Calculations on monoclinic NaLiY2Te4 in P2/m with r2SCAN+rVV10 yield an EFG tensor eigenvalue Vzz for Na of 0.02 ×10²¹ V/m², an EFG asymmetry parameter η at the Na site of 0.64, a magnitude of the Na quadrupole coupling constant of 0.050 MHz, a position of the highest-frequency peak in the sodium NQR spectrum of 0.026 MHz and an EFG tensor eigenvalue Vzz for Li of 0.00 ×10²¹ V/m².

With r2SCAN+rVV10, we obtain for monoclinic Tl3TeBr7 in Cm an EFG tensor eigenvalue Vzz for Te of -1.15 ×10²¹ V/m² and an EFG asymmetry parameter η at the Te site of 0.13.

With DFT-r2SCAN, we obtain for monoclinic Tl2MnHf2S6 in C2/m an EFG tensor eigenvalue Vzz for Hf of 1.45 ×10²¹ V/m², an EFG asymmetry parameter η at the Hf site of 0.71, a magnitude of the Hf quadrupole coupling constant of 118 MHz and a position of the highest-frequency peak in the hafnium NQR spectrum of 23.9 MHz.

With DFT-r2SCAN, we obtain for Li6Hf2ZrN6 in P-31m an EFG tensor eigenvalue Vzz for Li of 0.016 ×10²¹ V/m², an EFG asymmetry parameter η at the Li site of 0.65, a magnitude of the Li quadrupole coupling constant of 0.016 MHz, a position of the highest-frequency peak in the lithium NQR spectrum of 0.008 MHz, an EFG tensor eigenvalue Vzz for Hf of 5.56 ×10²¹ V/m² and an EFG asymmetry parameter η at the Hf site of 0.00.